Computed values

Compound	System	Functional	Remark	Lower limit of log10 of the uptake-rate ratio Cu(111)/SiO2 at 150 °C	Lower limit of log10 of the uptake-rate ratio Cu(111)/SiO2 at 250 °C	log10(uptake rate on Cu(111) / uptake rate on SiO2) at 150 °C, upper limit	log10(uptake rate on Cu(111) / uptake rate on SiO2) at 250 °C, upper limit
bare Cu(111) versus amorphous SiO2 with 4.1 OH per nm²	initial uptake of trimethylaluminium after the inhibitor butanethiol (100 Pa; a full layer wherever it stays), precursor at 10 Pa	transition-state theory on rev-vdW-DF2//r²SCAN+rVV10 (no better than guessing on published processes)	this method missed its lab check on sticking probabilities; first steps on ideal surfaces, not a film's selectivity; one patch of a glass that a learned potential made; the limits are for a further step that takes 1 s or no time; the slab has a lower form; this approach missed its lab check on selectivity; uptake on Cu(111) is rough	-40.0	-33.3	-35.4	-29.5